{"formula": "V2WFe", "sg": "Fm-3m", "case": "(110) surface, 4.2 Å film", "xc": "r2SCAN+rVV10", "D(E) averaged from about 0.2 eV below to about 0.2 eV above E_F [states/eV per atom]": 1.187}